{"compound": "Ac2NiOsO8", "space_group": "P-1", "method": "r2SCAN+U shifted to the HSE06 gap", "refractive index at long wavelengths": 2.91, "electronic permittivity": 8.47, "refractive index at 589 nm": 3.18, "birefringence at long wavelengths": 0.580, "birefringence at 589 nm": 1.278, "onset of direct absorption at 1 per μm [eV]": 1.17}
{"compound": "Ti2CoPdCu2Al2", "space_group": "P-4m2", "method": "r2SCAN meta-GGA", "plasma frequency [eV]": 2.18, "rms Fermi velocity [×10⁵ m/s]": 2.37, "resistivity times mean free path [×10⁻¹⁶ Ω m²]": 28.3, "lowest plasma frequency [eV]": 2.10, "highest plasma frequency [eV]": 2.34, "resistivity times mean free path along best axis [×10⁻¹⁶ Ω m²]": 25.1}